Simulation summary

## BeSe₃Zn₂ (Cmc2₁), carriers: electrons
full matrix elements in PBEsol, on HSE06's bands results
electron mobility from full matrix elements: 610 cm²/(V s)

## KSbSn (P6₃mc), carriers: electrons
full matrix elements in PBEsol, on HSE06's bands results
electron mobility from full matrix elements: 290 cm²/(V s)

## thorium(IV) phosphide (I4̄3d), carriers: electrons
full matrix elements in PBEsol, on HSE06's bands results
electron mobility from full matrix elements: 560 cm²/(V s)

## Cd₂CsMgPrS₅ (P3m1), carriers: electrons
full matrix elements in PBEsol, on HSE06's bands results
electron mobility from full matrix elements: 130 cm²/(V s)

## aluminum antimonide, carriers: electrons
full matrix elements in PBEsol, on HSE06's bands results
electron mobility from full matrix elements: 360 cm²/(V s)

## BePtS₂ (P4₂/mmc), carriers: both
full matrix elements in PBEsol, on HSE06's bands results
electron mobility from full matrix elements: 700 cm²/(V s)
hole mobility from full matrix elements: 200 cm²/(V s)

## Be₂C₃Si₂ (I4̄m2), carriers: electrons
full matrix elements in PBEsol, on HSE06's bands results
electron mobility from full matrix elements: 1600 cm²/(V s)

## AlInSb₂ (I4̄2d), carriers: electrons
full matrix elements in PBEsol, on HSE06's bands results
remark: not converged
electron mobility from full matrix elements: 9500 cm²/(V s)